Computed values

Task: estimate the HSE06 hybrid DFT result for Mn substituting for Ti (next to 2 Ir and 6 Ru) in Ti6Ru5Ir (Immm) (1 in 12).
Answer: substitution energy 0.71 eV

Task: estimate the DFT (PBEsol) result for the (11-20) surface of Y2CF2 (P-3m1) (10.9 Å film).
Answer: surface energy per unit area 1.54 J/m²

Q: What does DFT (PBEsol) give for a thin (010)-oriented layer of Ni₅Si (thickness ≈ 11 Å, Pt substituted for the outermost Ni)?
A: The DOS near EF (about ±0.2 eV) is 1.130 states/eV per atom, the spin polarisation of the electronic states near the Fermi level is -21.37 % and the largest on-site spin moment is 0.197 μ_B.

Task: estimate the r2SCAN meta-GGA result for Mg₂Pb₃SSe₃Te (Imm2, no. 44).
Answer: lowest photon energy hν with α ≥ 10 μm⁻¹ 1.975 eV, optical reflectivity at a wavelength of 589 nm 42.87 %, index of refraction at 589 nm 4.677, optical constant k at λ = 589 nm 0.719, index of refraction at 193 nm 1.409 and optical constant k at λ = 193 nm 1.656

Task: estimate the r2SCAN meta-GGA result for Sr2YScAg2S2Se4 (C2/m).
Answer: effective mass of electrons 0.84 mₑ

Q: What does PET-OMAD-S (machine-learned potential) give for the (112̄0) surface plane of ordered V₂In₀.₅Al₀.₅C (P6̄m2, no. 187) (film 7.3 angstroms in thickness)?
A: The surface energy per unit area is 2.68 J/m².

Task: estimate the HISS+SOC result for B₂Ba₂O₆Sr (C2/m, no. 12).
Answer: calculated direct band gap 6.092 eV

Task: estimate the PET-OMat-S+D3(BJ) (machine-learned potential) result for dreyerite (BiO₄V).
Answer: C44 33.09 GPa, Poisson's ratio (Voigt–Reuss–Hill average) 0.366, polycrystalline longitudinal sound velocity 5.256 km s⁻¹, transverse acoustic velocity vT in polycrystalline form 2.417 km s⁻¹ and Debye characteristic temperature from elastic data 331.9 K